Computed values

According to PBEsol, Ga4Mg7 [No. 187] has a near-Fermi-level density of states (DOS, window half-width ≈ 0.4 eV) of 0.324 states/eV per atom.
According to SCAN+rVV10, half-Heusler SnAuEr has a near-Fermi-level density of states (DOS, window half-width ≈ 0.4 eV) of 1.344 states/eV per atom, a degree of spin polarisation around E_F of -94.41 % and a max. atomic spin moment m_s of 3.015 μ_B.
According to HISS, Bi2Sn4P [No. 166] has a near-Fermi-level density of states (DOS, window half-width ≈ 0.4 eV) of 0.331 states/eV per atom.
According to r2SCAN+rVV10, S substituting for Te (site 1 of 2) in SnTe2 [P63mc] (1 in 16) has a near-Fermi-level density of states (DOS, window half-width ≈ 0.4 eV) of 0.418 states/eV per atom.